the Σ15 (5-12)[11-2] symmetric tilt grain boundary in bcc W
functional: PBEsol
remark: not checked against measurements
work of separation: 5.41 J/m²

the Σ53 (950)[001] symmetric tilt grain boundary in bcc Mo
functional: r2SCAN
remark: not checked against measurements
work of separation: 4.43 J/m²

Ir/C/Ir sandwich with fcc (001) leads and an C coverage of 6.8 atoms/nm², listed from the bottom up, close-packed rows parallel
functional: r2SCAN
remark: this method missed its lab check; an idealized interface
work of separation (at the weakest cut): 4.40 J/m²